DFT results

Within r²SCAN+D3(BJ), α-SnO (under biaxial strain of +1% in the (001) plane) is found to have a unit cell dimension a of 3.839 Å, a c-axis lattice parameter of 4.735 Å, a crystallographic density D<sub>x</sub> of 6.411 g cm⁻³, a ⟨d<sub>NN</sub>⟩ of 2.231 Å, a shortest O–X distance (X in the first shell) of 2.231 Å and a maximum distance from O to its first-shell neighbors of 2.231 Å. In the lab, unstrained SnO (black, litharge type, P4/nmm) shows a = 3.803, c = 4.838 Å. In the lab, unstrained SnO (tetragonal, P4/nmm) shows a density of 6.446 g/cm³.
rhombohedral ordered Sc<sub>0.25</sub>Al<sub>0.25</sub>Ga<sub>0.5</sub>N [R3m] was studied in mBJ, where its calculated E<sub>g</sub> equals 2.4 eV.
Within r²SCAN, orthorhombic Ba<sub>2</sub>CaTi<sub>3</sub>O<sub>9</sub> [Cmmm] (+3.6% [001]/[100] shear strain) is found to have a calculated lowest direct band-gap energy E<sub>dir</sub> of 2.227 eV.
orthorhombic KLaHf<sub>2</sub>O<sub>6</sub> [Amm2] was studied in RPBE, where its harmonic mean of the directional hole effective masses equals 1.429 m₀.
Within SevenNet-0+D3(BJ) (machine-learned potential), rhombohedral BiIn<sub>2</sub>SbTe<sub>6</sub> [R3m] (remark: without LO-TO splitting) is found to have a highest phonon wavenumber at q = 0 (without LO–TO splitting) of 162 cm^-1.
tetragonal TiNbCo<sub>4</sub>Al<sub>2</sub> [P-4m2] (+1% biaxial strain parallel to (001), zero out-of-plane strain) was studied in GGA-PBEsol (remark: doubtful: the average over energy may be far from the value at the Fermi level itself, and can even change the other way), where its density of states within about 0.2 eV of the Fermi energy equals 0.912 states/eV per atom.
monoclinic ZrNb<sub>3</sub>Si<sub>4</sub> [Pm] (at 2 GPa) was studied in SevenNet-0 (machine-learned potential), where its average volume per atom equals 16 Å3/atom.
Within PBE+U, cubic YCr<sub>4</sub>Ni<sub>3</sub>O<sub>12</sub> [Im-3] is found to have a magnetic moment per atom of 0.8 Bohr magnetons per atom.
cubic Ca<sub>3</sub>PF<sub>3</sub> [Pm-3m] was studied in GGA-PBEsol, where its softest optical mode frequency at q = 0 (negative if unstable) equals -152.5 cm^-1, its relative permittivity ε<sub>r</sub> (electronic contribution, averaged over directions) equals 3.637, its directionally averaged long-wavelength refractive index equals 1.907 and its birefringence Δn (n<sub>e</sub> − n<sub>o</sub>) equals 0.000.
Within PBE0@PBE, a sheet of W<sub>3</sub>Se<sub>5</sub>Te is found to have a calculated lowest direct band-gap energy E<sub>dir</sub> of 2.522 eV.
rhombohedral ordered AlP<sub>0.4</sub>As<sub>0.6</sub> [R3m] (under biaxial strain of +1% in the (0001) plane) was studied in LDA, where its CBM effective mass equals 0.32 m₀.
orthorhombic KO<sub>3</sub>Cl [Pnma] (+2.25% [001]/[100] shear strain) was studied in LDA (remark: doubtful), where its CBM effective mass equals 4.54 m₀.
Ba2HfZrO6 [P4/mmm] (+0.75% uniaxial strain along [001]) was studied in GGA-PBEsol, where its unit cell dimension a equals 4.166 Å, its c-axis lattice parameter equals 8.409 Å, its crystallographic density D<sub>x</sub> equals 7.286 g cm⁻³, its ⟨d<sub>NN</sub>⟩ equals 2.256 Å, its shortest Hf–X distance (X in the first shell) equals 2.083 Å and its maximum distance from Hf to its first-shell neighbors equals 2.087 Å.
A sheet of HfS2 (+1% uniaxial strain along a shortest lattice vector) was studied in LDA, where its ionization energy equals 6.6 eV.
PtNiAl2 [Pmn21] was studied in GGA-PBEsol, where its unit cell dimension a equals 4.122 Å, its lattice constant b equals 5.132 Å, its c-axis lattice parameter equals 5.145 Å, its crystallographic density D<sub>x</sub> equals 9.390 g cm⁻³, its ⟨d<sub>NN</sub>⟩ equals 2.492 Å and its shortest Pt–X distance (X in the first shell) equals 2.527 Å.
Within r²SCAN+rVV10, rhombohedral ordered AlSe<sub>0.5</sub>S<sub>0.5</sub> [R3m] (at 3 GPa) is found to have an average volume per atom of 22 Å3/atom.